Calculated properties

When ordered Ga0.5Al0.5P0.25Sb0.75 in Pm, #6 (+0.75% (001) biaxial strain) is calculated with PBEsol (remark: without LO-TO splitting), the ω_max(Γ) is 391 cm-1. We ran MACE-MPA-0 (machine-learned potential) on Sr2BiNbO6 in I4/m (remark: without LO-TO splitting) and found that its ω_max(Γ) is 713 cm-1. When Ag2As3CsIn2 in P-4m2, #115 (+0.75% (001) biaxial strain) is calculated with SevenNet-0 (machine-learned potential) (remark: without LO-TO splitting), the ω_max(Γ) is 164 cm-1. We ran PBEsol on B1 NZr (remark: without LO-TO splitting) and found that its ω_max(Γ) is 501 cm-1.